DFT results

Q: What does r2SCAN give for monoclinic LiNb3O8 (lithium triniobate) in C2/c?
A: The average electron effective mass is 1.52 mₑ.